Computed values

Formula; Symmetry; System; Functional; Remark; Result
Zn3In; Cmcm; (110) facet, slab thickness = 9.7 Å; HSE12; -; theoretical bandgap energy 0.00 eV
Cs7KCd4Pb4; Cm; middle pair; BEEF-vdW; doubtful: it includes the strain energy of another functional's geometry; defect–defect interaction energy (negative if attractive) -0.017 eV
Ca2AuGa; P4/mmm; -; r2SCAN; -; theoretical bandgap energy 0.00 eV
CaB2S4; Cc; neutral B vacancy (3-fold site), 42-atom cell; LDA; -; "theoretical largest energy gap near the Fermi level 1.303 eV; theoretical ε(lowest unoccupied) − ε(highest occupied) 0.154 eV"
MgTi2C; R-3m; N atom occupying a C lattice site (N(C)), 1 out of 7; BLYP; -; mean density of states in a window of roughly ±0.4 eV centred on E_F 0.665 states/eV per atom
TaIr; Pmma; vanadium atom occupying an Ir lattice site (site 1 of 2), 1 out of 12; HSE06; -; mean density of states in a window of roughly ±0.4 eV centred on E_F 0.600 states/eV per atom
Ca2VO3; C2/m; -; HLE17; -; maximum site-projected spin moment 2.700 μB
InGa3AlSb5; Cm; (010) surface, 4.4 Å film; HISS+SOC; -; conduction band minimum below the vacuum level 3.69 eV
SrCa2Al; P4mm; (110) facet, slab thickness = 5.4 Å; rMS-RPBEl; doubtful: it includes the strain energy of another functional's geometry; surface energy per unit area 0.45 J/m²
WCo2Pt; I-4m2; -; PBEsol; -; bulk modulus 298 GPa
La3Rh2Pt7; C2/m; neutral Xe at an interstitial site (Xe(i)), 36-atom supercell, elemental reference states; r2SCAN; -; energy of formation 8.04 eV
Sc3ZrN4; Cmmm; neutral N monovacancy (V(N)) (next to 4 Sc and 2 Zr), 32-atom supercell, elemental reference states; PET-OMat-S (machine-learned potential); -; energy of formation 4.14 eV
ZnCP2; I-42d; -; PBEsol; -; directionally averaged hole effective mass (harmonic mean) 0.336 m_e
In7PAs4Sb2; R3m; neutral In monovacancy (V(In)) (site 1 of 7), periodic cell with 42 atoms; PBEsol; doubtful: it relaxed to a cell whose proportions differ from the given one's by over 8%; "net spin magnetisation per cell 0.735 μB; maximum site-projected spin moment 0.119 μB"
BaGaTaO5; C2/c; Cl atom occupying an O lattice site (Cl(O)) (site 1 of 3), 1 out of 20; HSE06; -; "theoretical largest energy gap near the Fermi level 4.872 eV; theoretical ε(lowest unoccupied) − ε(highest occupied) 0.000 eV"
Cd8SSe3Te4; P3m1; Cl atom occupying a Se lattice site (Cl(Se)) (site 2 of 3), 1 out of 9; HSE06; doubtful; theoretical largest energy gap near the Fermi level 0.565 eV